With ωB97M-V/SMD//B3LYP-D4 with no outer waters, we obtain for aqueous [Al(HO2)(H2O)5]²⁺ (octahedral, singlet, ligand bound by 1 O, protonated at O; ligand, in any protonation state: peroxide) a Wiberg bond order from Al to the ligand's O of 0.51, a lowest Wiberg bond order from Al to water of 0.35 and a highest Wiberg bond order from Al to water of 0.37.

Calculations on [Al(HO2)(OH)(H2O)4]+ in water (octahedral, singlet, ligand bound by 1 O, protonated at O; ligand, in any protonation state: peroxide) with ωB97M-V/SMD//B3LYP-D4 with no outer waters yield a Wiberg bond order from Al to the ligand's O of 0.49, a Wiberg bond order from Al to hydroxide of 0.58, a lowest Wiberg bond order from Al to water of 0.32 and a highest Wiberg bond order from Al to water of 0.34.